DFT results

crystal  system  theory  remark  E_upright/heaped − E_flat [eV]
Co5 cluster adsorbed on the clean (001) surface of monoclinic WO3  adsorbed without reacting with the surface  PBEsol  the same calculation in r2SCAN+rVV10 missed its lab check; an atom lies within the surface; the flat form isn't level  -0.55
supported 6-atom Rh cluster on hydroxylated m-HfO2(-111) bearing 2.3 terminal and 2.3 bridging OH groups per square nanometre  adsorbed without reacting with the surface  rev-vdW-DF2  the same calculation in r2SCAN+rVV10 missed its lab check  -2.06
a 5-atom Mg cluster on bare ZrN(100)  unreacted with the surface  RPBE  the same calculation in r2SCAN+rVV10 missed its lab check; a larger cell may hold a lower, longer shape; the program warned about an electronic state  0.51
5-atom Nb cluster adsorbed on Si(111) whose top Si atoms each carry one CH3  adsorbed without reacting with the surface  r2SCAN+rVV10  this method missed its lab check; may include a change of the surface itself; rests on an intact structure that is metastable against reacting with the surface; the flat form isn't level  -1.85
a 4-atom Bi cluster on Pt(111)  unreacted with the surface  RPBE  the same calculation in r2SCAN+rVV10 missed its lab check  2.49
a 5-atom Al cluster on β-Si3N4(10-10) with 4.5 NH2 and 4.5 NH per nm²  unreacted with the surface  r2SCAN+rVV10  this method missed its lab check; the flat form isn't level  -0.31
In_6 cluster on 1L-MoSe2  adsorbed without reacting with the surface  rev-vdW-DF2  the same calculation in r2SCAN+rVV10 missed its lab check; a larger cell may hold a lower, longer shape  -0.09
Zn_4/RuAl(110) (clean surface)  adsorbed without reacting with the surface  PBEsol  the same calculation in r2SCAN+rVV10 missed its lab check; a larger cell may hold a lower, longer shape  1.04
Zn_4/h-BN monolayer  adsorbed without reacting with the surface  HSE06+D3(BJ)//r2SCAN+rVV10  the same calculation in r2SCAN+rVV10 missed its lab check  -0.32
a 5-atom Zn cluster on TiN(111), with a full layer of NH in the places of the next N  unreacted with the surface  RPBE  the same calculation in r2SCAN+rVV10 missed its lab check; an idealized termination  -0.13
Pt5 on θ-TaN(0001) terminated by a full NH layer in place of the next N  adsorbed without reacting with the surface  PBEsol  the same calculation in r2SCAN+rVV10 missed its lab check; a lower flat form between the capping groups may have been missed; a larger cell may hold a lower, longer shape; rests on an intact structure that is metastable against reacting with the surface; an idealized termination  -1.76
4-atom rhenium cluster on the bare (110) surface of rutile TiO2  adsorbed without reacting with the surface  r2SCAN+rVV10  this method missed its lab check; rests on an intact structure that is metastable against reacting with the surface; depends on the slab's thickness  -0.17